Calculated properties

At the DFT-PBEsol level, orthorhombic In₂NiYb in Cmcm, orthorhombic shows an enthalpy of formation of -0.41 eV per atom.

According to DFT-r2SCAN, orthorhombic ZnHf₃O in Cmcm, orthorhombic has an enthalpy of formation of -1.23 eV per atom.

According to DFT-r2SCAN, rhombohedral ordered SrGa₀.₅Al₀.₅ in R3m, rhombohedral has an enthalpy of formation of -0.38 eV per atom.

At the DFT-HSE06 level, cubic ordered BeSe₀.₇₅S₀.₂₅ in P4̄3m, cubic shows an enthalpy of formation of -0.99 eV per atom.

At the DFT-r2SCAN level, monoclinic LiBTeO₅ in C2/c, monoclinic shows an enthalpy of formation of -1.77 eV per atom.

According to DFT-r2SCAN, rhombohedral Mo₆DySe₈ in R3̄, rhombohedral has an enthalpy of formation of -0.84 eV per atom.

At the DFT-r2SCAN level, AlHf6Ge13O38(AsO4) in P1 shows an enthalpy of formation of -2.35 eV per atom.

According to DFT-r2SCAN, BaThRu2Si2 in Pmma has an enthalpy of formation of -0.68 eV per atom.

At the HSEsol level, SrMg5Zn12N12 in P-31m shows an enthalpy of formation of -0.28 eV per atom.

At the DFT-r2SCAN level, V13S24 in C2/m shows an enthalpy of formation of -1.05 eV per atom.

According to DFT-r2SCAN, Tl2HfO3 in Cmcm has an enthalpy of formation of -2.09 eV per atom.

At the DFT-HSE06 level, monoclinic Ga₂AgKO₄ in Pc, monoclinic shows an enthalpy of formation of -1.56 eV per atom.

According to DFT-r2SCAN, orthorhombic copper niobate has an enthalpy of formation of -2.41 eV per atom.

At the DFT-HSE06 level, rhombohedral ScCu₂YTe₂Se₂ in R3m, rhombohedral shows an enthalpy of formation of -1.23 eV per atom.

At the DFT-r2SCAN level, Nb6ZnC3Sb2 in Cmcm shows an enthalpy of formation of -0.50 eV per atom.

According to r2SCAN+U, cubic mercury ferrite in Fd3̄m, cubic has an enthalpy of formation of -1.29 eV per atom.